{"compound": "Co6AgCu", "space_group": "C2/m", "system": "neutral Ag-on-Co antisite (next to 3 Ag, 8 Co and 1 Cu), 32-atom cell", "method": "r2SCAN", "density of states within about 0.4 eV of the Fermi level [states/eV per atom]": 0.784, "spin polarisation near the Fermi level [%]": -68.49, "net spin moment of the cell [μB]": 42.62, "largest spin moment on one atom [μB]": 1.927}
{"compound": "β-tungsten diphosphide", "system": "Se substituting for W, 1 in 12", "method": "r2SCAN+rVV10+SOC", "density of states within about 0.4 eV of the Fermi level [states/eV per atom]": 0.173}
{"compound": "NiFe3B2", "space_group": "Fmm2, #42", "method": "optB86b-vdW", "density of states within about 0.4 eV of the Fermi level [states/eV per atom]": 0.800, "spin polarisation near the Fermi level [%]": -23.93, "largest spin moment on one atom [μB]": 1.971}
{"compound": "Sn3In", "space_group": "I4/mmm, #139", "system": "Ag substituting for In, 1 in 9", "method": "PBEsol", "density of states within about 0.4 eV of the Fermi level [states/eV per atom]": 0.512}